Computed values

When C_O in rutile tin(IV) oxide in P4_2/mnm (defect charge +4, off-center C resembling an interstitial next to a vacancy, scattering by free carriers excluded, 1e20 defects per cm³, mean over crystal directions) is calculated with r2SCAN + T-matrix and Boltzmann transport (remark: this method missed its lab check on dopants that give free carriers; the defect's scattering is probably a little low), the κph at T = 200 K is 23.7 W m-1 K-1, the κph at T = 400 K is 15.5 W m-1 K-1 and the κph at T = 600 K is 11.8 W m-1 K-1.

When solid Sn2(OiPr)2Cl2 (molecular crystal, sp. gr. P21/c, Z(primitive) = 2) is calculated with r2SCAN+rVV10//rev-vdW-DF2 (remark: the same calculation in rev-vdW-DF2 missed its lab check on differences between like compounds; melting and decomposition are ignored; the molecule's bonding changes as it leaves the crystal), the vapour pressure at 25 °C expressed as log₁₀(p/Pa) is -5.8, the vapour pressure at 125 °C expressed as log₁₀(p/Pa) is 0.2, the vapour pressure at 175 °C expressed as log₁₀(p/Pa) is 2.2, the vapour pressure at 225 °C expressed as log₁₀(p/Pa) is 3.8 and the temperature at which the vapour pressure of the solid reaches 1 Torr is 447 K.

When an O atom (in a molecule with no bond to the surface; bonded to H and P; donating an H bond to O; one of 2 alike) of intact adsorbed BuPO3H2 on SiO2 (amorphous, Si-CH3 coverage 4.1 nm⁻²) (coverage = 0.69/nm2) is calculated with PBEsol ΔSCF on r2SCAN+rVV10 geometries (remark: its lab check passed, but had no case like this; one small patch, and a learned potential made the glass), the BE(O 1s) relative to E_vac of the surface prior to adsorption (single-line experimental calibration) is 537.74 eV and the ΔBE(O 1s) vs. the substrate peak is 0.43 eV.

When tetragonal yttrium dicarbide is calculated with RPBE + Boltzmann transport (remark: the same calculation in r2SCAN missed its lab check), the phonon-limited electrical resistivity along a at 295 K is 21.7 μΩ·cm, the electrical resistivity due to phonon scattering at 295 K, current along c is 11.6 μΩ·cm and the directionally averaged electron-phonon resistivity at 295 K is 16.8 μΩ·cm.

We ran r2SCAN+rVV10 on a free-standing (-111) film of 6 cation layers cut from monoclinic (P21/c) HfO2 (bare, doped with 2 Sm for Hf and 1 O vacancy per 44 Å² cell, dopants in the outermost cation layer) (remark: not checked against measurements) and found that its solution energy (taking up bixbyite Sm2O3 and giving off monoclinic HfO2) is -0.512 eV per Sm and its doping-induced shift of the dopant-side vacuum level relative to the far-side vacuum level is -1.30 eV.

When the gas-phase dissociative ionization e⁻ + PPhCl2 → PCl2 + Ph⁺ + 2 e⁻ is calculated with PBE0-D3(BJ)//ωB97X-D3(BJ) (remark: not checked against measurements), the thermochemical threshold Eth(0 K) is 11.55 eV.

We ran harmonic transition-state theory on RPBE//rev-vdW-DF2 on the reaction WF5* → WF4* + F* on W(110) (remark: the saddle is mainly another motion than the bond's breaking) and found that its log10(k1/s⁻¹), forward step, T = 200 °C is 8.5, its log10(k1/s⁻¹), forward step, T = 300 °C is 9.2, its log10(k1/s⁻¹), forward step, T = 400 °C is 9.6 and its log10 of the reverse rate coefficient in s⁻¹ per surface site at 300 °C, for unit coverages of the reacting species is 3.8.

We ran r2SCAN+rVV10 on orthorhombic Pca2₁ HfO2 ((101)-oriented film, -3% biaxial strain) and found that its volume per cation site is 31.99 Å^3, its avg. polar displacement of anions vs. ideal fluorite lattice sites is 0.304 Å and its mean biaxial stress (tension positive) is -13.6 GPa.

We ran PBEsol + Landauer transport on interstitial O at the asymmetric 53° grain boundary (12 -10 -2 3)/(-4 -6 10 13) in hcp Ru (site ranked 65 of 161 by stability with a machine-learned interatomic potential (1 = most stable), 0.77 solute atoms/nm²) (remark: the same calculation in r2SCAN missed its lab check on pure metals' clean boundaries) and found that its impurity-induced excess boundary resistance (resistance × area) is 0.070 fΩ m², its RA is 0.857 fΩ m², its average electron reflection probability on incidence from the (12 -10 -2 3) grain is 54.1 %, its average electron reflection probability on incidence from the (-4 -6 10 13) grain is 60.9 % and its Landauer conductance per unit area is 0.6707 ×10¹⁵ S/m².

We ran r2SCAN-D4//PBE0-D3(BJ) on the gas-phase reaction Ca(OiPr)2 → Ca(OH)(OiPr) + propene (remark: not checked against measurements) and found that its enthalpy change of the reaction at 298 K is 66.4 kJ/mol.

We ran B3LYP-D4/C-PCM on the first intermediate in the aqueous cleavage of the Ge-Si bond of Ge(OSiH3)(SiH3)2-SiH3 (a cluster model of SiGe under its native oxide) by OH⁻ (3 further explicit waters, etchant at 1 mol/L, associative path; at this point: adduct) and found that its Ge–Si_LG distance (LG: leaving group) is 2.377 Å.

We ran DD-RSH-CAM on B_i in hexagonal lanthanum sesquioxide and found that its distance between B and its nearest neighbor O in the +3 charge state is 1.36 Å, its distance between B and its nearest neighbor O in the -1 charge state is 1.36 Å and its distance between B and its nearest neighbor O in the -3 charge state is 1.41 Å.

We ran r²SCAN on O at the (10-12)[1-210] symmetric tilt grain boundary of hcp Ti (solute concentration at the boundary of 1 atom/0.81 nm²) (remark: this method missed its lab check; the host has moments that may be an artifact) and found that its solute trapping energy at the most stable trap site relative to an interstitial site in bulk Ti, negative if trapped is -0.10 eV.

When the gas-phase dissociative ionization e⁻ + InMe(O2CH) → In(O2CH)⁺ + CH3 + 2 e⁻ is calculated with ωB97M-V//ωB97X-D3(BJ) (remark: not checked against measurements), the thermochemical threshold Eth(0 K) is 9.84 eV.

When the etch step (*Ge)2SiF2 + F(g) → (*Ge)SiF3 + *Ge• (F• breaking the Si-Ge back bond, from the Si side; once the site has reacted with 1 F2; Ge in place of two of the site's Si neighbours) on silicon (100)-(2×1) with a single fluorine on each dimer atom (lateral cell area of 1.18 nm²) is calculated with r2SCAN+rVV10 (remark: not checked against measurements; the path was followed in a higher electronic state), the energy change from the separated reactants to the product is -4.22 eV.

We ran r2SCAN+rVV10 on rev-vdW-DF2 geometries on an ordered monolayer of the carboxylic acid C7H6O2 (R-COOH → RCOO* + ½ H2, R = phenyl) on Mo(110) (clean surface) (3.58 molecules/nm², 1 per cell) (remark: not checked against measurements; a carboxylate has bent over, and binds through its carbon too) and found that its monolayer formation energy per molecule from the uncoated substrate and the vapor (negative values favorable) is -2.84 eV.

When the reaction [C5H5N]H* + Hf(NMe2)4 → [C5H5N]Hf(NMe2)3* + HNMe2 (Hf(NMe2)4 = tetrakis(dimethylamido)hafnium) at a full inhibitor layer of pyridine (bound by pyridine + H* → C5H6N*; 1.4 per nm²), less one molecule per cell, on a-TiO2 with an OH site density of 4.1 sites/nm² (1.46 nm² supercell, gas pressure 10 Pa) is calculated with transition-state theory on HSE06-D3(BJ)//r2SCAN+rVV10 (remark: not checked against measurements; a higher saddle may lie on the way; from a constrained structure, not a true saddle; one patch of a glass that a learned potential made; with estimated vibrations), the log10 of the first-order rate constant for reaction of the adsorbed species, in s⁻¹, at 250 °C is 1.2.

We ran r²SCAN on an O atom (bonded to 3 In; 3.26 Å from the defect) at an O vacancy holding one H (charge +1; as H on metal; the missing O was bonded to 4 In; nearest metals In at 2.2 Å, In at 2.3 Å, In at 2.5 Å, In at 2.5 Å and Ga at 3.5 Å) in low-density amorphous InGaZnO4 (5.53 g/cm³) (remark: such values missed their lab check; a learned potential made the glass) and found that its ¹⁷O quadrupolar coupling constant C_Q is 5.21 MHz and its asymmetry ηQ of the quadrupole coupling tensor is 0.39.

When the reaction Rh(O)H2(g) + e⁻ → Rh(O)H⁺(g) + H⁻(g) + e⁻ is calculated with CCSD(T)//ωB97X-D3(BJ) (remark: not checked against measurements; some of this molecule's thresholds have a large triples correction), the thermochemical threshold Eth(0 K) is 10.92 eV.

When the etch step F2(g) → F (on a further Si) + F (on its neighbour Ge and a further Si), with the surface's Ge-Si parted (the first reaction of F2 near the Ge-Ge back bond of (*Ge)GeF3; once the site has reacted with 2 F2) on Si0.5Ge0.5(100)-(2×1) surface, each dimer atom capped by one F (lateral cell area of 1.22 nm²) is calculated with transition-state theory on HSE06-D3(BJ)//r2SCAN+rVV10 (remark: r2SCAN+rVV10 missed its lab check on barriers; another bond may react more easily; one random arrangement of the alloy; the saddle may be that of another motion), the common logarithm of the reaction frequency per free site in s⁻¹ at 25 °C, gas supplied at 1 Torr is 2.4, the common logarithm of the reaction frequency per free site in s⁻¹ at 250 °C, gas supplied at 1 Torr is 2.8 and the common logarithm of the reaction frequency per free site in s⁻¹ at 600 °C, gas supplied at 1 Torr is 3.1.

When HfO2:Sc,Nb (12.5 and 12.5 cat%, respectively) in the monoclinic P21/c phase (fully relaxed Hf24Sc4Nb4O64 supercell, one special quasi-random structure) is calculated with r2SCAN+rVV10 (remark: not checked against measurements), the ΔE vs. Pca2_1 is -43.2 meV per formula unit.

When SiHF3 adsorbed on the Rh(111) surface is calculated with r2SCAN+rVV10//rev-vdW-DF2 (remark: the same calculation in rev-vdW-DF2 missed its lab check on binding energies; some starts fell apart, so it may be short-lived; the slab's lower magnetic state isn't used), the harmonic free energy of adsorption at 10 Pa and 200 °C is 0.75 eV, the harmonic free energy of adsorption at 10 Pa and 300 °C is 0.96 eV and the harmonic free energy of adsorption at 10 Pa and 400 °C is 1.17 eV.

We ran BEEF-vdW on rescaled rev-vdW-DF2 geometries on Ru in place of one Si atom 2.1 Å below the Ru/Si-terminated CsCl-type RuSi(110) surface (remark: the same calculation in rev-vdW-DF2 missed its lab check on pure metals) and found that its reaction energy ΔE for host + Ru(s) → Ru-substituted host + Si(s) is 2.51 eV and its energy change on moving the impurity to this site from an equivalent site 4.2 Å below the surface is -0.32 eV.

We ran r2SCAN+rVV10 on polar orthorhombic (Pca2_1) Hf0.5Zr0.5O2, La on 6.25% of cation sites, Si on 3.12% of cation sites, compensating O vacancies on 1.56% of O sites (fully relaxed Zr15Hf14La2SiO63 supercell, one special quasi-random structure) (remark: not checked against measurements) and found that its isotropic aggregate bulk modulus, (KV + KR)/2 is 198 GPa and its GH is 93 GPa.